DFT results

According to HSE06 ΔSCF on r2SCAN+rVV10 geometries, a surface Y atom (bonded to 5 O and F, and to Cl of the adsorbate; 1.4 Å below the adsorbate-free surface's top heavy atom; one of 2 alike) beside reacted MoO2Cl2 (split into ClMoO2 (on O and Y) and Cl (on Y)) on fluorinated bixbyite Y2O3(111), with 3.1 bridging F per nm² (coverage 0.52 per nm²) (remark: its lab check passed, but had no case like this; its calibration, in a metal, may not carry over; other products may be lower; less sure for a transition metal in a compound) has a core-level Y 3d5/2 binding energy (from the vacuum level of the adsorbate-free surface, calibrated to one measured line) of 161.70 eV.